Calculated properties

DFT-LDA predicts that cubic zinc-blende AlN with 16.7% of the cations substituted by Li and 16.7% by P (cell and ions relaxed to zero stress, single Al32Li8P8N48 SQS cell) (remark: not checked against measurements) has a ΔE relative to wurtzite of -47.2 meV per formula unit.